Compound & Space group & Method & Debye temperature from elastic constants [K] \\
\hline
Ca2H2BrI & P4mm & HSE06 & 187.6 \\
MgZn3Se4 & P3m1 & PBEsol & 258.1 \\
PdKCsI4 & Pmmm & SevenNet-l3i5 (machine-learned potential) & 89.42 \\
Cs3FrCl4 & Cmmm & PBEsol & 125.6 \\
KAlS2 & R-3m & PBEsol & 442.8 \\
B4N2PAs & R3m & PBEsol & 912.1 \\
Ta2ZrTiN4 & Pmm2 & PBEsol & 600.3 \\
LaLiTe2 & R-3m & PBEsol & 187.6 \\